First-principles data

r2SCAN+rVV10 gives the (100) surface of orthorhombic PdO$_{2}$ (Pnma, orthorhombic) an E$_{vac}$ − E$_{VBM}$ of 7.5 eV. DFT (r2SCAN) predicts that the (001) surface of tetragonal Sr$_{2}$SnO$_{4}$ (P4$_{2}$/ncm, tetragonal) has an E$_{vac}$ − E$_{VBM}$ of 4.4 eV. DFT (r2SCAN) predicts that the (0001) surface of rhombohedral TmBiO$_{3}$ (R$\bar{3}$, rhombohedral) (remark: 4f levels left out) has an E$_{vac}$ − E$_{VBM}$ of 4.1 eV. r2SCAN+rVV10 predicts that the monoclinic Nd2AlTiO5N (12-1) surface (P21/m) (remark: 4f levels left out) has an E$_{vac}$ − E$_{VBM}$ of 5.7 eV.